{"formula": "LTA-type zeolite SiO2", "case": "ion: Cu, by: interstitial, directions: 1", "xc": "r2SCAN (on a learned potential's structures, which DFT didn't relax again where its forces were small, with any size correction from that potential's own relaxations)", "copper interstitial migration energy along the most favorable pathway [eV]": 1.58}
{"formula": "Ba8AuTa15O24(PO4)16", "sg": "R3", "xc": "HSE06 hybrid DFT", "theoretical Eg^SOC [eV]": 2.95}
{"formula": "Zr3Hg2C2", "sg": "R-3m", "xc": "r2SCAN meta-GGA", "calculated density [g/cm3]": 9.60, "energy above the convex hull of competing phases [meV per atom]": -21, "E_coh [eV atom⁻¹]": 5.49, "N(EF) [per eV per atom]": 0.34}
{"formula": "Ti2BN", "sg": "P63/mmc, #194", "xc": "r2SCAN meta-GGA", "magnetic moment [Bohr magnetons per atom]": 0.0}
{"formula": "cubic BaSnO3", "sg": "Pm-3m, #221", "case": "(100) slab, against: water", "xc": "HSE06, as a correction to r2SCAN+rVV10", "remark": "from the mean of two faces 2.0 eV apart", "HSE06 ionization potential [eV]": 5.68, "HSE06 electron affinity [eV]": 3.03, "experiment": "BaSnO3 (Pm-3m): ionisation energy 7.01 eV, electron affinity 3.91 eV"}
{"formula": "NaLi2Sc4Mo5Co2", "sg": "P4/mmm, #123", "xc": "r2SCAN meta-GGA", "theoretical electronic band gap [eV]": 0.0}
{"formula": "AlTaO4", "sg": "P2/c", "xc": "r2SCAN meta-GGA", "optical dielectric constant calculated with r2SCAN": 4.25}
{"formula": "K4LiMg2GaAs4", "sg": "I-42m, #121", "xc": "r2SCAN+rVV10", "magnetic moment [Bohr magnetons per atom]": 0.0}
{"formula": "copper beryllium germanide (Cu28Be3Ge5)", "sg": "P31m, #157", "xc": "DFT-LDA", "bulk elastic modulus [GPa]": 172}
{"formula": "cerium manganese silicide (CeMnSi)", "sg": "P4/nmm, #129", "xc": "r2SCAN meta-GGA", "calculated density [g/cm3]": 5.88, "energy above the convex hull of competing phases [meV per atom]": -60, "E_coh [eV atom⁻¹]": 4.55, "N(EF) [per eV per atom]": 0.36}
{"formula": "CsZr8Ga2Si4As2", "sg": "Cmmm, #65", "xc": "r2SCAN meta-GGA", "modulus of elasticity in shear [GPa]": 54, "modulus of elasticity in tension [GPa]": 135}
{"formula": "platinum tin selenide (Pt3Sn4Se4)", "sg": "P1, #1", "xc": "r2SCAN+rVV10", "bulk elastic modulus [GPa]": 74}
{"formula": "intermetallic Nb6PdAu", "sg": "Pm-3, #200", "case": "(201) slab", "xc": "r2SCAN meta-GGA", "vacuum work function [eV]": 4.1}
{"formula": "intermetallic YThRu2", "sg": "Amm2, #38", "xc": "r2SCAN meta-GGA", "enthalpy of formation [eV atom⁻¹]": -0.3}
{"formula": "LiCa5V3O9", "sg": "C2/m", "xc": "HSE06 hybrid DFT", "remark": "the magnetic order is undecided", "largest local moment [Bohr magnetons]": 2.22, "magnetic polarization J [T]": 0.11, "magnetic energy difference ΔE = E_other − EFM (lowest-energy other order) [meV per magnetic atom]": -77}
{"formula": "Ca2RhCu3", "sg": "R-3m", "xc": "r2SCAN meta-GGA", "calculated density [g/cm3]": 6.15, "energy above the convex hull of competing phases [meV per atom]": -23, "E_coh [eV atom⁻¹]": 3.81, "N(EF) [per eV per atom]": 0.32}
{"formula": "RbFe(CO3)(SeO3)", "sg": "R3", "case": "(0001) surface", "xc": "r2SCAN+U+rVV10", "surface energy [J/m2]": 0.5}
{"formula": "Cu7Sn6Bi3", "sg": "R-3m", "xc": "r2SCAN meta-GGA", "calculated density [g/cm3]": 8.90, "energy above the convex hull of competing phases [meV per atom]": 65, "E_coh [eV atom⁻¹]": 3.29, "N(EF) [per eV per atom]": 0.38}
{"formula": "NaMn2V2(PO4)3", "sg": "C2/c", "xc": "r2SCAN+U", "bulk elastic modulus [GPa]": 119}
{"formula": "calcium cobalt silicide (CaCoSi2)", "sg": "Cmcm, #63", "case": "(010) slab", "xc": "r2SCAN meta-GGA", "r2SCAN molecular adsorption energy of NH3 [eV]": -0.82}
{"formula": "Sn3Sb2SeI4", "sg": "R3m, #160", "xc": "r2SCAN+rVV10", "magnetic moment [Bohr magnetons per atom]": 0.0}
{"formula": "lead hafnium oxide (Pb2HfO6)", "sg": "P2/c, #13", "xc": "r2SCAN meta-GGA", "calculated density [g/cm3]": 9.62, "energy above the convex hull of competing phases [meV per atom]": 18, "E_coh [eV atom⁻¹]": 5.12}
{"formula": "Cd4B6O13", "sg": "I-43m, #217", "xc": "HSE06 hybrid DFT", "theoretical smallest direct band-gap energy Eg,dir [eV]": 4.33, "theoretical Eg^SOC [eV]": 4.21, "calculated density [g/cm3]": 5.06, "energy above the convex hull of competing phases [meV per atom]": 19}
{"formula": "zirconium palladium antimonide (ZrPdSb)", "sg": "Pnma, #62", "case": "elements: metals", "xc": "r2SCAN meta-GGA", "formation energy of the most stable exchange antisite pair [eV]": 2.01}
{"formula": "K2CeY2Zr2O10", "sg": "I4/mmm, #139", "xc": "r2SCAN meta-GGA", "bulk elastic modulus [GPa]": 110}
{"formula": "monoclinic NbO(PO4)", "sg": "P21/c", "xc": "HSE06 hybrid DFT", "magnetic moment [Bohr magnetons per atom]": 0.0}
{"formula": "K2NiF4-type Ca2GeO4", "xc": "derived from r2SCAN+rVV10, and from the RPA on the lowest face (on RPBE's orbitals, with r2SCAN+rVV10's relaxation)", "RPA-based ideal brittle fracture toughness KG [MPa √m]": 0.71}
{"formula": "Cs2BaSiO4", "sg": "P21/c, #14", "xc": "r2SCAN meta-GGA", "magnetic moment [Bohr magnetons per atom]": 0.0}
{"formula": "intermetallic ScGa3", "sg": "I4/mmm, #139", "xc": "r2SCAN meta-GGA", "bulk elastic modulus [GPa]": 85}
{"formula": "ZnGeP2", "sg": "Pna21", "xc": "HSE06 hybrid DFT", "theoretical electronic band gap [eV]": 1.7, "experiment": "ZnGeP2 (chalcopyrite, I-42d): band gap 2.2 eV (0 K, direct)"}
{"formula": "RbAlAs2S5", "sg": "P1, #1", "xc": "r2SCAN meta-GGA", "bulk elastic modulus [GPa]": 17}
{"formula": "cadmium indium tin oxide (Cd3In2Sn3O12)", "sg": "P21/m, #11", "xc": "r2SCAN meta-GGA", "calculated density [g/cm3]": 7.58, "energy above the convex hull of competing phases [meV per atom]": 36, "E_coh [eV atom⁻¹]": 4.25}